Calculated properties

Sr₂CaIrO₆ in Fm-3m, No. 225 by r²SCAN → mean atoms-in-molecules (AIM) charge on Sr 1.66 e, mean atoms-in-molecules (AIM) charge on Ca 1.54 e, mean atoms-in-molecules (AIM) charge on Ir 2.34 e, mean atoms-in-molecules (AIM) charge on O -1.20 e
Ra₄La₂RuSbO₁₂ in R-3m, No. 166 by r²SCAN → mean atoms-in-molecules (AIM) charge on Ra 1.62 e, mean atoms-in-molecules (AIM) charge on La 2.08 e, mean atoms-in-molecules (AIM) charge on Ru 2.13 e, mean atoms-in-molecules (AIM) charge on Sb 3.02 e, mean atoms-in-molecules (AIM) charge on O -1.32 e
LiYRuH₆ in F-43m, No. 216 by r²SCAN → mean atoms-in-molecules (AIM) charge on Li 0.90 e, mean atoms-in-molecules (AIM) charge on Y 1.99 e, mean atoms-in-molecules (AIM) charge on Ru -0.08 e, mean atoms-in-molecules (AIM) charge on H -0.47 e
RbKHg₂Cl₆ in C2/c, No. 15 by r2SCAN+rVV10 → mean atoms-in-molecules (AIM) charge on Rb 0.87 e, mean atoms-in-molecules (AIM) charge on K 0.84 e, mean atoms-in-molecules (AIM) charge on Hg 0.90 e, mean atoms-in-molecules (AIM) charge on Cl -0.59 e
TaV2Mo6 in P-1 by r²SCAN → mean atoms-in-molecules (AIM) charge on Ta 0.25 e, mean atoms-in-molecules (AIM) charge on V 0.56 e, mean atoms-in-molecules (AIM) charge on Mo -0.23 e
C₁₄H₁₂N₂O₃S in P-1, No. 2 by r2SCAN+rVV10 → mean atoms-in-molecules (AIM) charge on C 0.16 e, mean atoms-in-molecules (AIM) charge on H 0.12 e, mean atoms-in-molecules (AIM) charge on O -1.32 e, mean atoms-in-molecules (AIM) charge on N -1.36 e, mean atoms-in-molecules (AIM) charge on S 3.11 e
YbZr4S8 in R-3m by r²SCAN → mean atoms-in-molecules (AIM) charge on Yb 1.63 e, mean atoms-in-molecules (AIM) charge on Zr 2.06 e, mean atoms-in-molecules (AIM) charge on S -1.23 e
Ca₂MoO₄F in C2/m, No. 12 by r2SCAN+U → mean atoms-in-molecules (AIM) charge on Ca 1.61 e, mean atoms-in-molecules (AIM) charge on Mo 2.58 e, mean atoms-in-molecules (AIM) charge on O -1.24 e, mean atoms-in-molecules (AIM) charge on F -0.84 e
Ag₂Zn₆Al in C2/c, No. 15 by r²SCAN → mean atoms-in-molecules (AIM) charge on Ag -0.36 e, mean atoms-in-molecules (AIM) charge on Zn -0.05 e, mean atoms-in-molecules (AIM) charge on Al 1.04 e
HgTl2Pb2 in I4/mmm by r²SCAN → mean atoms-in-molecules (AIM) charge on Hg -0.22 e, mean atoms-in-molecules (AIM) charge on Tl 0.13 e, mean atoms-in-molecules (AIM) charge on Pb -0.02 e
Li₃PdSc₃O₈ in R-3m, No. 166 by r²SCAN → mean atoms-in-molecules (AIM) charge on Li 0.91 e, mean atoms-in-molecules (AIM) charge on Pd 1.38 e, mean atoms-in-molecules (AIM) charge on Sc 2.06 e, mean atoms-in-molecules (AIM) charge on O -1.28 e
SrPd₁₂B₆ in R-3m, No. 166 by r²SCAN → mean atoms-in-molecules (AIM) charge on Sr 1.52 e, mean atoms-in-molecules (AIM) charge on Pd -0.16 e, mean atoms-in-molecules (AIM) charge on B 0.07 e
TiCuAu2 in Pmmm by r²SCAN → mean atoms-in-molecules (AIM) charge on Ti 1.45 e, mean atoms-in-molecules (AIM) charge on Cu 0.30 e, mean atoms-in-molecules (AIM) charge on Au -0.87 e
Zr₃Au₂Ga₄ in C2/m, No. 12 by r²SCAN → mean atoms-in-molecules (AIM) charge on Zr 1.46 e, mean atoms-in-molecules (AIM) charge on Au -1.46 e, mean atoms-in-molecules (AIM) charge on Ga -0.37 e
LaMgIn₂ in Cmcm, No. 63 by r²SCAN → mean atoms-in-molecules (AIM) charge on La 1.28 e, mean atoms-in-molecules (AIM) charge on Mg 1.36 e, mean atoms-in-molecules (AIM) charge on In -1.32 e
Y₂PdZn₅ in Cmcm, No. 63 by r²SCAN → mean atoms-in-molecules (AIM) charge on Y 1.70 e, mean atoms-in-molecules (AIM) charge on Pd -1.43 e, mean atoms-in-molecules (AIM) charge on Zn -0.40 e
Zr₆Pd₇Al₁₆ in Fm-3m, No. 225 by r²SCAN → mean atoms-in-molecules (AIM) charge on Zr 1.16 e, mean atoms-in-molecules (AIM) charge on Pd -3.51 e, mean atoms-in-molecules (AIM) charge on Al 1.10 e
Y₃ZnGa₁₂ in P4/mmm, No. 123 by r²SCAN → mean atoms-in-molecules (AIM) charge on Y 1.50 e, mean atoms-in-molecules (AIM) charge on Zn 0.10 e, mean atoms-in-molecules (AIM) charge on Ga -0.38 e
C₈H₇IO₄ in Fdd2, No. 43 by r2SCAN+rVV10 → mean atoms-in-molecules (AIM) charge on C 0.48 e, mean atoms-in-molecules (AIM) charge on H 0.10 e, mean atoms-in-molecules (AIM) charge on O -1.17 e, mean atoms-in-molecules (AIM) charge on I 0.19 e
CoNi₇Cu₄ in P-3m1, No. 164 by r²SCAN → mean atoms-in-molecules (AIM) charge on Co 0.14 e, mean atoms-in-molecules (AIM) charge on Ni -0.03 e, mean atoms-in-molecules (AIM) charge on Cu 0.02 e
GdCuAl2 in Cmmm by r²SCAN → mean atoms-in-molecules (AIM) charge on Gd 1.45 e, mean atoms-in-molecules (AIM) charge on Cu -2.12 e, mean atoms-in-molecules (AIM) charge on Al 0.33 e
NiIr₂Zn in Cm, No. 8 by r²SCAN → mean atoms-in-molecules (AIM) charge on Ni 0.17 e, mean atoms-in-molecules (AIM) charge on Ir -0.36 e, mean atoms-in-molecules (AIM) charge on Zn 0.55 e
Au₃GeBi in Imma, No. 74 by r²SCAN → mean atoms-in-molecules (AIM) charge on Au -0.38 e, mean atoms-in-molecules (AIM) charge on Ge 0.53 e, mean atoms-in-molecules (AIM) charge on Bi 0.60 e
Ba6Sb2I3Br in C2/m by r2SCAN+rVV10 → mean atoms-in-molecules (AIM) charge on Ba 1.27 e, mean atoms-in-molecules (AIM) charge on Sb -1.91 e, mean atoms-in-molecules (AIM) charge on I -0.94 e, mean atoms-in-molecules (AIM) charge on Br -0.97 e